First-principles data

Formula & Symmetry & System & Functional & Remark & Result \\
\hline
(0001)-oriented hcp Sn surface & - & 16.0 Å thick & HSE06 & - & mean density of states in a window of roughly ±0.2 eV centred on E$_{F}$ 0.545 states/eV per atom \\
(100)-oriented Fe$_{5}$Co$_{3}$ surface & I4/mmm, No. 139 & 4.0 Å thick & WC & - & mean density of states in a window of roughly ±0.2 eV centred on E$_{F}$ 0.890 states/eV per atom; highest spin moment of any atom 2.734 μB \\
(100)-oriented CaAuIn surface & Pnma, No. 62 & 7.3 Å thick & r2SCAN & - & mean density of states in a window of roughly ±0.2 eV centred on E$_{F}$ 0.570 states/eV per atom \\
Y3Cu2 & Cmmm & - & mBEEF & - & mean density of states in a window of roughly ±0.2 eV centred on E$_{F}$ 0.890 states/eV per atom \\
Ta5W4Al & P4/mmm & (110) surface, 4.6 Å film & PBEsol & - & mean density of states in a window of roughly ±0.2 eV centred on E$_{F}$ 1.214 states/eV per atom \\
(110)-oriented Co$_{2}$AlSi surface & P4/mmm, No. 123 & 11.4 Å thick & PBEsol & - & mean density of states in a window of roughly ±0.2 eV centred on E$_{F}$ 0.599 states/eV per atom \\
(110)-oriented Sr$_{4}$ZnIn surface & P4/mmm, No. 123 & 8.4 Å thick & HSE06 & - & mean density of states in a window of roughly ±0.2 eV centred on E$_{F}$ 0.738 states/eV per atom \\
Ca$_{3}$Pd$_{2}$Au & Cmmm, No. 65 & - & r2SCAN & - & mean density of states in a window of roughly ±0.2 eV centred on E$_{F}$ 0.291 states/eV per atom \\
(0001)-oriented Fe surface & R$\bar{3}$m, No. 166 & 19.3 Å thick & HSE06 & - & mean density of states in a window of roughly ±0.2 eV centred on E$_{F}$ 0.829 states/eV per atom \\
MgScNi & - & (001) slab, thickness ≈ 8 Å, indices referred to the ordered cell, Cd substituted for the outermost Mg & PBEsol & - & mean density of states in a window of roughly ±0.2 eV centred on E$_{F}$ 0.885 states/eV per atom \\
Sr$_{2}$Pd$_{2}$Ga & - & (100) slab, thickness ≈ 10 Å, indices referred to the ordered cell, Eu substituted for the outermost Sr & HSE06 & - & mean density of states in a window of roughly ±0.2 eV centred on E$_{F}$ 0.430 states/eV per atom; electron spin polarization in an energy window around E$_{F}$ -12.64 %; highest spin moment of any atom 6.989 μB \\
RhGe & Pnma, No. 62 & - & LDA & - & mean density of states in a window of roughly ±0.2 eV centred on E$_{F}$ 0.449 states/eV per atom \\
Ni4Au2Sn7 & C2/m & (100) surface, 19.7 Å film & vdW-DF3-opt1 & - & mean density of states in a window of roughly ±0.2 eV centred on E$_{F}$ 0.460 states/eV per atom \\
(010)-oriented Zr$_{3}$Ir$_{2}$NiZnAl$_{2}$ surface & Amm2, No. 38 & 12.2 Å thick & PBEsol & - & mean density of states in a window of roughly ±0.2 eV centred on E$_{F}$ 0.691 states/eV per atom \\
(100)-oriented Au$_{2}$GeSb surface & Pmmn, No. 59 & 12.5 Å thick & MGGAC & - & mean density of states in a window of roughly ±0.2 eV centred on E$_{F}$ 0.403 states/eV per atom \\
(001)-oriented NbRh surface & Pmma, No. 51 & 9.6 Å thick & PBEsol & - & mean density of states in a window of roughly ±0.2 eV centred on E$_{F}$ 1.048 states/eV per atom \\
(001)-oriented RuZnO$_{4}$ surface & P2/c, No. 13 & 5.0 Å thick & PBEsol & - & mean density of states in a window of roughly ±0.2 eV centred on E$_{F}$ 0.672 states/eV per atom \\
Co$_{2}$Pt$_{2}$NiAl & - & (010) slab, ca. 7 Å thick, in the ordered crystal's own setting & HISS & - & mean density of states in a window of roughly ±0.2 eV centred on E$_{F}$ 0.282 states/eV per atom; electron spin polarization in an energy window around E$_{F}$ -22.17 %; highest spin moment of any atom 2.013 μB \\
La8Zn & I4/mmm & (110) surface, 22.6 Å film & r2SCAN+SOC & - & mean density of states in a window of roughly ±0.2 eV centred on E$_{F}$ 1.312 states/eV per atom \\
TaRuRhGe & - & (100) slab, about 8 Å thick, with platinum in place of the outermost rhodium & vdW-DF-C09 & - & mean density of states in a window of roughly ±0.2 eV centred on E$_{F}$ 0.586 states/eV per atom \\
EuFeO3 & Pnma & (100) surface, 5.3 Å film & PBEsol & not the ground state & mean density of states in a window of roughly ±0.2 eV centred on E$_{F}$ 1.456 states/eV per atom; electron spin polarization in an energy window around E$_{F}$ 73.13 %; highest spin moment of any atom 6.342 μB \\
HfNb$_{6}$Mo$_{2}$ & C2/m, No. 12 & - & HISS & - & mean density of states in a window of roughly ±0.2 eV centred on E$_{F}$ 0.901 states/eV per atom \\
(101)-oriented Ti$_{2}$TaNi$_{2}$Al$_{5}$ surface & P4/mbm, No. 127 & 5.3 Å thick & HSE06 & - & mean density of states in a window of roughly ±0.2 eV centred on E$_{F}$ 0.409 states/eV per atom \\
(110)-oriented NiCu$_{2}$Zn$_{3}$ surface & P4/mmm, No. 123 & 7.5 Å thick & LDA & doubtful & mean density of states in a window of roughly ±0.2 eV centred on E$_{F}$ 0.438 states/eV per atom \\